DFT results

MoO2(C2H4)F* dissociation into MoO2F* and C2H4* on Mo(110)
functional: rev-vdW-DF2
remark: this method puts whole depositions too far uphill
reaction energy (each species adsorbed separately): -0.21 eV

reaction Ru(EtCp)2* + H* → Ru(EtCp)* + EtCpH* on Ru(0001), EtCpH: 1-ethylcyclopentadiene
functional: optB88-vdW//rev-vdW-DF2
remark: this method puts whole depositions too far uphill
reaction energy (each species adsorbed separately): -1.56 eV